Calculated properties

reaction Ni(acac)2* → Ni(acac)* + acac* on Al-terminated NiAl(100), acac: acetylacetonate
functional: rev-vdW-DF2
Ni-O distance in the transition state (breaking bond): 2.77 Å
magnitude of the transition state's imaginary frequency (rigid slab): 98 cm-1
net Bader charge on the adsorbate in the transition state: -5.77 e
zero-point correction to the forward barrier: -0.03 eV